orthorhombic AlGa2InSb4 (space group Fmm2)
functional: DFT-HSE06
calculated electronic band gap: 0.8 eV

orthorhombic Ru5Ge (space group Cmmm), [001], [100] shear strain component = +4.5%
functional: DFT-r2SCAN
DOS within ~0.2 eV of EF: 1.055 states/eV per atom
E_strain: 17.22 meV/atom
shearing stress: 8.780 GPa

monoclinic In5Cu2Ag (space group Cm), -2.4% isotropic strain within the (001) plane
functional: HSE12
remark: doubtful
E_strain: 6.821 meV/atom

Lu3C2 (space group P-3m1)
functional: DFT-HSE06
DOS within ~0.2 eV of EF: 0.241 states/eV per atom
GH: 32.35 GPa
modulus of elasticity (Hill average): 82.60 GPa
second-order elastic constant C11: 195.2 GPa
second-order elastic constant C12: 47.11 GPa
second-order elastic constant C13: 13.59 GPa